Calculated properties

Calculations on RuCuBa<sub>2</sub>O<sub>6</sub> (No. 139) with r²SCAN+U yield an avg. Bader charge (Ba) of 1.61 e, an avg. Bader charge (Cu) of 1.29 e, an avg. Bader charge (Ru) of 2.19 e and an avg. Bader charge (O) of -1.12 e.

Calculations on terbium monophosphide (No. 225) with r²SCAN yield an avg. Bader charge (Tb) of 1.76 e and an avg. Bader charge (P) of -1.76 e.

With r²SCAN+rVV10, we obtain for UNpBr6 (C2/m) an avg. Bader charge (U) of 2.01 e, an avg. Bader charge (Np) of 1.98 e and an avg. Bader charge (Br) of -0.67 e.

With r²SCAN, we obtain for LaMg2MnH8 (P-3m1) an avg. Bader charge (La) of 1.87 e, an avg. Bader charge (Mg) of 1.66 e, an avg. Bader charge (Mn) of 0.15 e and an avg. Bader charge (H) of -0.67 e.

Calculations on Au<sub>3</sub>Pt<sub>2</sub> (No. 166) with r²SCAN yield an avg. Bader charge (Pt) of -0.03 e and an avg. Bader charge (Au) of 0.02 e.

Calculations on Cd<sub>3</sub>MgTe<sub>4</sub> (No. 215) with r²SCAN+rVV10 yield an avg. Bader charge (Mg) of 1.60 e, an avg. Bader charge (Cd) of 0.61 e and an avg. Bader charge (Te) of -0.86 e.

Calculations on Cs2PtVS4 (Fddd) with r²SCAN+rVV10 yield an avg. Bader charge (Cs) of 0.82 e, an avg. Bader charge (Pt) of 0.01 e, an avg. Bader charge (V) of 1.54 e and an avg. Bader charge (S) of -0.80 e.

Calculations on MnIBr<sub>2</sub> (No. 8) with r²SCAN+U+rVV10 yield an avg. Bader charge (Mn) of 1.33 e, an avg. Bader charge (I) of -0.24 e and an avg. Bader charge (Br) of -0.55 e.

Calculations on PdI2Br (Pmmn) with r²SCAN+rVV10 yield an avg. Bader charge (Pd) of 0.36 e, an avg. Bader charge (I) of -0.05 e and an avg. Bader charge (Br) of -0.25 e.

Calculations on Ta<sub>2</sub>Ca<sub>3</sub>O<sub>8</sub> (No. 88) with r²SCAN yield an avg. Bader charge (Ca) of 1.60 e, an avg. Bader charge (Ta) of 2.98 e and an avg. Bader charge (O) of -1.34 e.

With r²SCAN, we obtain for InCuPt (No. 129) an avg. Bader charge (Pt) of -1.04 e, an avg. Bader charge (Cu) of 0.20 e and an avg. Bader charge (In) of 0.85 e.

With r²SCAN+rVV10, we obtain for C<sub>6</sub>H<sub>12</sub>CaO<sub>14</sub>P<sub>2</sub> (No. 2) an avg. Bader charge (Ca) of 1.68 e, an avg. Bader charge (H) of 0.47 e, an avg. Bader charge (C) of 0.73 e, an avg. Bader charge (P) of 3.87 e and an avg. Bader charge (O) of -1.39 e.